Simulation summary

At the PBEsol+DMFT level, ZrTi2Pd4Sb4 [I-42m] shows a theoretical band gap of 0.63 eV.